First-principles data

HSE06 run on α-quartz GeO2 (P3121), Sn migration by the interstitial mechanism, path: the lowest for long-range travel along one line, charge +2 (remark: not checked against measurements) finished: minimum eigenvalue of ΔPij = Pij(saddle) − ⟨Pij(ground state)⟩, averaged over orientations, P being the elastic dipole tensor (positive for expansion) = -5.9 eV, intermediate principal component of the activation elastic dipole, saddle point minus orientation-averaged ground state (positive if it expands the crystal) = 0.2 eV, maximum eigenvalue of the elastic dipole difference P_saddle − ⟨Pgs⟩, with ⟨ ⟩ the average over orientations (positive = expansive) = 5.0 eV
rev-vdW-DF2 run on *Co(CO)3(NO) decomposition to *Co(CO)2(NO) + *CO over the Si-terminated (111) facet of CoSi2 already covered by 5.4 I adatoms per nm², supercell area of 1.12 nm² (remark: this method missed its lab check on clean surfaces' barriers; DFT didn't follow the whole path; the clean surface's value is doubtful; it binds differently on the clean surface) finished: TS energy shift, covered minus clean surface, gas-referenced = 0.22 eV
r2SCAN ΔSCF on r2SCAN+rVV10 geometries run on amorphous SiO2 with 2.1 OSiMe3 and 2.1 OH per nm², O atom (in C3H6O2; bonded to C, and to Si of the surface) of reacted EtCOOH (turned into C4H9O2 (with CH3 from the slab, on Si)), coverage 0.69 per nm² (remark: not checked against measurements; one small patch, and a learned potential made the glass; the surface is metastable, as it has a lower form; other products may be lower) finished: ΔBE O 1s vs. gaseous propionic acid reference (O bonded to C) = -1.50 eV, initial-state part of the O 1s shift (relative to O bonded to C in gaseous EtCOOH) = -0.32 eV, final-state (screening) part of the O 1s shift (relative to O bonded to C in gaseous EtCOOH) = -1.18 eV
r2SCAN with HSE06 band edges run on tetragonal BaO3Ti (P4mm), indium replacing titanium, best-case growth conditions for incorporation, μ_In = -2.98 eV and μ_Ti = -8.88 eV with the elemental standard states as zero (remark: the perfect host is probably unstable at 0 K; not checked against measurements) finished: formation energy E_f of the defect with charge +1 for a Fermi level at the top of the valence band = 1.00 eV
r2SCAN+rVV10 run on pristine monoclinic HfO2(001), Si atom (in C3H9Si; bonded to 3 C, and to O of the surface) of reacted SiHMe3 (split into C3H9Si (on Hf and O) and H (on Hf)), θ = 0.95 nm⁻² (remark: the surface is metastable, as it has a lower form; other products may be lower) finished: length of the shortest silicon–carbon bond = 1.85 Å, maximum Si–C bond length = 1.88 Å, distance from adsorbate Si to the bonded surface O atom = 1.68 Å, vertical offset Δz from the highest non-H atom of the pre-adsorption surface = 1.6 Å
HSE06 on r2SCAN geometries run on amorphous Ga-Zn oxide (Ga:Zn = 1:2), Ga atom (with a share of the trapped electrons; neighbours O at 1.88, 2.06, 2.07 and 2.12 Å; nearest metal Zn at 2.47 Å; 1.58 Å from the defect) at an O vacancy (charge 0; the missing O was bonded to 1 Ga and 2 Zn; nearest metals Zn at 1.3 Å, Ga at 1.6 Å, Zn at 2.2 Å, Zn at 3.4 Å and Ga at 3.4 Å) (remark: such values missed their lab check; a learned potential made the glass) finished: ⁷¹Ga quadrupolar coupling constant C_Q = -23.5 MHz, quadrupolar asymmetry = 0.56
r2SCAN on HSE06 geometries run on beta-Ga2O3 (C2/m), interstitial C, charge +1, spin 1/2, about C1 symmetry, nucleus: C with 2 O at 1.34 to 1.40 Å and 1 Ga at 1.89 Å, part of the defect and with the most spin (remark: this charge is never the stable one) finished: net spin within the atom's Voronoi cell = 0.658 electrons
HSE06 ΔSCF on r2SCAN+rVV10 geometries run on OH-terminated anatase TiO2(001) (4.7 terminal OH nm⁻²), O atom (bonded to C, and to Ti of the surface; accepting an H bond from O) of intact adsorbed acetylacetone (enol), θ = 0.78 nm⁻² (remark: the real surface's full reconstruction is left out) finished: BE(O 1s) relative to E_vac of the surface prior to adsorption (single-line experimental calibration) = 537.60 eV, O 1s core-level shift with respect to the substrate line = 1.85 eV
TASK run on a Si dangling bond (backed by three C) with added SH near the interface of SiO2 on the polar faces of 4H-SiC (model 3), 0.7 Å into the 4H-SiC from interface 1, the Si face, (0001), of 4H-SiC against SiO2 (remark: one site in one model; shallow levels aren't counted; a lower structure may be missing; its depth differs with its charge) finished: q (stable for all EF in the 4H-SiC gap) = 0.00 e
r2SCAN run on amorphous In-Ga mixed oxide with a molar In-to-Ga ratio of 1:1, Ga atom (with a share of the trapped electrons; neighbours O at 1.89, 1.91, 2.06 and 2.08 Å; nearest metal In at 2.75 Å; 1.75 Å from the defect) at an O vacancy (charge 0; the missing O was bonded to 1 In and 2 Ga; nearest metals In at 1.5 Å, Ga at 1.8 Å, Ga at 2.5 Å, Ga at 3.0 Å and Ga at 3.6 Å) (remark: a learned potential made the glass) finished: excess s-electron population in the atomic sphere over that of the same atom in the absence of the defect = 0.09
LAK ΔSCF on r2SCAN geometries run on amorphous In-Zn mixed oxide with a molar In-to-Zn ratio of 2:1, Zn atom (neighbours O at 1.92, 1.95 and 1.97 Å; H at 1.81 Å; nearest metal Zn at 3.06 Å; 1.81 Å from the defect) at interstitial H (charge -1; as H on metal; nearest metals Zn at 1.8 Å, In at 1.9 Å, Zn at 2.3 Å, Zn at 2.9 Å and In at 3.5 Å) (remark: not checked against measurements; a learned potential made the glass; usually not the lowest form at this charge; without the cell's charged background, about 0.2 eV higher per unit of positive charge) finished: core-electron binding energy shift ΔCEBE of Zn 2p from the Zn mean in the defect-free film = 0.31 eV
LDA run on TiO2 (anatase, 16 f.u.) with Er on 1 of the Ti sites and F on 1 of the O sites, minimum-energy configuration found, stress-free cell, Pmm2 symmetry, a ≤ b referred to the ideal anatase cell, single domain at 0 K, mechanically clamped (remark: the same calculation in r2SCAN+rVV10 missed its lab check; functionals disagree on whether it's polar; the cell is polar, so this may be a frozen ferroelectric's response) finished: large-signal permittivity along b over ±1 MV/cm = 74.7, induced polarisation along the b axis at 1 MV/cm = 6.53 μC/cm², stored energy density ∫E dP from 0 to 1 MV/cm along b = 2.71 J/cm³
transition-state theory on ωB97M-V//r2SCAN+rVV10 run on Ge(110):F with one F per top Ge, etch step (*Ge)(*GeF)2GeF + MeOH(g) → (*Ge)(*GeF)2Ge(OCH3) + HF(g) (MeOH replacing F), 1.36 nm² supercell (remark: r2SCAN+rVV10 missed its lab check on barriers; the products lie above the transition state) finished: log10 of the pseudo-first-order rate constant in s⁻¹ per free site, from the gas at 1 Torr and 25 °C = 2.0, log10 of the pseudo-first-order rate constant in s⁻¹ per free site, from the gas at 1 Torr and 250 °C = 1.5, log10 of the pseudo-first-order rate constant in s⁻¹ per free site, from the gas at 1 Torr and 600 °C = 1.4, log10(k/s⁻¹) from the adsorbed state at 25 °C = 2.1, log10(k/s⁻¹) from the adsorbed state at 250 °C = 6.4, log10(k/s⁻¹) from the adsorbed state at 600 °C = 8.6
PBEsol run on ZrO2 with the monoclinic P21/c structure, C incorporated on 3.12% of anion sites, O-site vacancies (3.12%) providing charge compensation, Zr32C2O60 periodic cell, no epitaxial constraint, relaxed lattice (remark: not checked against measurements) finished: mean high-frequency relative permittivity = 5.58
PBE0-D3(BJ)/SMD//B3LYP-D4 run on aqueous-phase Ge–Ge cleavage reaction of Ge(GeH3)(OH)F-GeH3 (a cluster model for Ge) with HF, 3 additional explicit H₂O, etchant at 1 mol L⁻¹, associative reaction path (remark: this method missed its lab check; in ωB97M-V/SMD it lies below a neighboring minimum, so is no barrier from that side) finished: Gibbs free energy difference ΔG at 25 °C of transition state 1 (Ge-F formation accompanied by H transfer) with respect to the sum of the isolated reactants = 30.5 kJ/mol, free energy of the H-transfer transition state TS3 relative to the isolated reactants at 25 °C = 123.5 kJ/mol
r2SCAN run on 2H-S2W (P6_3/mmc), carbon replacing sulfur complexed with carbon replacing sulfur, 2H polytype, at the measured lattice, charge -2, D3h symmetry, atom: the other of the defect's two C, with 1 C and 3 W as neighbours finished: highest single-atom vibrational wavenumber with all other atoms frozen = 718 cm^-1, middle principal Einstein frequency of the atom with the rest of the lattice held fixed = 713 cm^-1, Einstein-oscillator wavenumber ν̃_E for one atom vibrating along its axis of smallest force constant in an otherwise rigid lattice = 569 cm^-1
DD-r2SCAN run on w-AlN, silicon replacing aluminum complexed with a nitrogen vacancy, spin-polarized, total moment 1 μB at charge state +1 and 0 μB at charge state 0 finished: (0/+) defect level above the top of the valence band = 4.36 eV, donor ionization energy (0/+) = 2.28 eV
r2SCAN run on Os (P6_3/mmc), shear plane (0001), shear direction [1-100], remaining stresses zero finished: interatomic distance of the Os-Os neighbours stretched most by the load at 0% strain in shear = 2.675 Å, interatomic distance of the Os-Os neighbours stretched most by the load at 1.4% strain in shear = 2.694 Å, interatomic distance of the Os-Os neighbours stretched most by the load at 3.5% strain in shear = 2.725 Å, interatomic distance of the Os-Os neighbours stretched most by the load at 7% strain in shear = 2.785 Å, interatomic distance of the Os-Os neighbours stretched most by the load at 10.5% strain in shear = 2.866 Å, interatomic distance of the Os-Os neighbours stretched most by the load at 12.2% strain in shear = 2.920 Å
r2SCAN run on Ag3Sn (Pmmn), Strukturbericht D0_a, b < c < a setting, shearing along [010] on (001), other stresses held at zero finished: minimum phonon frequency over q-points commensurate with a small supercell at a shear strain of 10.5% (excluding acoustic modes at Γ, imaginary given as negative) = 1.56 THz
RPBE on r2SCAN geometries run on RhSi (Pnma), Au on Rh's site (remark: not checked against measurements) finished: dissolution energy of Au with elemental bulk Au and Rh as reference states = 1.69 eV
r2SCAN+rVV10 run on a free-standing (011) film of 8 cation layers cut from monoclinic (P21/c) Hf0.5Zr0.5O2, Hf and Zr in alternate planes, with 1 HCl taken up on each face per 38 Å² cell (remark: not checked against measurements) finished: E_surf (mean of both faces, relative to the crystal and free HCl at 0 K) = 0.67 J/m2, relative energy ΔE taking the bulk m-phase (P21/c) and isolated HCl at 0 K as zero = 195.5 meV per cation, adsorption energy per HCl relative to the bare film (negative if favorable) = -2.866 eV
r2SCAN+rVV10 run on MgSiO3 in the amorphous state, reaction Si-O + H2 → Si-H + H-O of one molecule with one Si-O bond, single reaction site chosen for low E_product, 1.62 Å bond, first shell of attacked Si: 4 O, of leaving O: 1 Si and 2 Mg, θ at O = 91° and 170° relative to the bond (remark: barely checked against measurements; a learned potential made the glass; other bonds change too; probably about 0.2 eV too low, to judge by coupled cluster on molecules; the search is unsure in glasses with a metal) finished: barrier height ΔE‡ relative to the infinitely separated molecule and glass = 2.56 eV
rev-vdW-DF2//r2SCAN+rVV10 run on WC(0001), W-terminated, no adsorbates, etch step CH3Cl(g) → CH3 (on 3 W) + Cl (on 3 W) (CH3Cl breaking its C-Cl bond), 0.88 nm² supercell (remark: not checked against measurements) finished: ΔE_ads before reaction (negative if bound) = -0.67 eV, reaction energy ΔEr from the isolated reactants to the product = -3.70 eV, E(lowest product found) − E(separated reactants) for the same dissociation (product bonding may differ from the equation) = -3.84 eV
rev-vdW-DF2 run on Si(CH3)2(N(C(CH3)(NCH3))(CH3)) adsorbed on the (0001) surface of cobalt (remark: this method missed its lab check) finished: formation energy with CH4(g), NH3(g), SiH4(g) and H2(g) as reference species = 2.57 eV
r2SCAN+rVV10 run on 4H-SiC(0001), with one OH on each top Si atom, band of the bend of OH bonded to Si (mixed with the symmetric N-C stretch of CH3 bonded to N; the 3rd highest in wavenumber of 4 such; one mode per cell) at the reacting site after the step O-H* + Hf(NMe2)4 → O-Hf(NMe2)3* + HNMe2, 1.0 nm² cell (remark: not checked against measurements; an idealized termination; the product may have lower forms) finished: infrared intensity I⊥ (per cell, field perpendicular to the surface plane) = 4.6 km/mol
HSE06 run on zinc-blende GaAs (F-43m), O on As's site next to S on As's site, charge +1, spin 1/2, about Cs symmetry, nucleus: Ga with 4 As at 2.45 Å, 4.08 Å from the atom with the most spin, mean of 2 alike (remark: this charge is never the stable one; the isotropic part lacks core polarization) finished: Fermi contact term for ⁶⁹Ga = 80.1 MHz, anisotropic part (A∥ − a_iso)/2 of the ⁶⁹Ga hyperfine interaction = 6.26 MHz
HSE06 on r2SCAN geometries run on amorphous indium gallium zinc oxide with an atomic ratio of In:Ga:Zn = 2:3:1, In atom (neighbours O at 2.08, 2.10, 2.13, 2.19 and 2.31 Å; nearest metal Ga at 3.03 Å; 5.51 Å from the defect) at an O vacancy holding one H (charge 0; as H on metal; the missing O was bonded to 1 In and 2 Ga; nearest metals Ga at 1.8 Å, Ga at 2.0 Å, In at 2.5 Å, In at 2.6 Å and Ga at 3.5 Å) (remark: not checked against measurements; a learned potential made the glass; it may ionize in a larger cell; this method's Ga and In couplings were 30 to 70% too small in two measured radicals; the isotropic part lacks core polarization; this form is never the stable one in HSE06) finished: isotropic part of the ¹¹⁵In hyperfine tensor = 323 MHz, principal ¹¹⁵In hyperfine coupling constant of least magnitude = 320 MHz, ¹¹⁵In hyperfine coupling tensor principal component (intermediate in magnitude) = 320 MHz, largest-magnitude principal value of the ¹¹⁵In hyperfine tensor = 328 MHz
r2SCAN run on Ti (P63/mmc), Ni migration by the vacancy mechanism, on Ti's site, paired with a vacancy of Ti finished: μ(Ni) at the transition state = 0.24 μ_B, relaxation volume ΔV_rel at the transition state = -12.4 Å^3, d_min(Ni-Ti) at the TS = 2.32 Å
DD-PBE0 on HSE06 geometries run on α-Al2O3, carbon replacing aluminum complexed with fluorine replacing oxygen, charge +1, spin 1/2, about C1 symmetry, nucleus: O with 1 C at 1.39 Å and 3 Al at 1.97 to 2.19 Å, 1.39 Å from the atom with the most spin finished: isotropic ¹⁷O HFCC = -15.4 MHz, electron–nuclear dipolar coupling constant T for ¹⁷O (A∥ = A_iso + 2T) = -13.9 MHz, eQV_zz/h at the ¹⁷O nucleus = -9.06 MHz, net spin within the atom's Voronoi cell = 0.067 electrons
HSE06 (partly with r2SCAN force constants) + T-matrix and Boltzmann transport run on bixbyite In2O3, sodium replacing indium, 1 × 10²⁰ cm⁻³ defects in the -2 charge state on C2 indium sites, excluding phonon scattering by free carriers (remark: the same calculation in r2SCAN missed its lab check on dopants that give free carriers; the defect's scattering is probably a little low; the change in the bonds probably reaches beyond the atoms calculated) finished: lattice thermal conductivity κL at 200 K = 19.1 W/(m K), lattice thermal conductivity κL at 400 K = 8.70 W/(m K), lattice thermal conductivity κL at 600 K = 5.94 W/(m K)
B3LYP-D4/C-PCM run on the first intermediate in the aqueous cleavage of the Si-H bond of SiH3-H by water (helped by NH3), 3 further explicit waters, etchant at 1 mol/L, associative path; at this point: adduct finished: r(Si–H_leaving) = 1.567 Å, internuclear separation R(Si–O) of the new bond = 1.959 Å, angle between the newly bound group and the leaving group at the reaction center = 177 °
r2SCAN run on non-polar orthorhombic (Pbcn) Hf0.5Zr0.5O2 with Mg on 6.25% of the cation sites and Ta on 12.5% of the cation sites, stress-free, one quasi-random Hf13Zr13Ta4Mg2O64 cell (remark: not checked against measurements) finished: relative energy (polar Pca2_1 phase = 0) = 15.9 meV per formula unit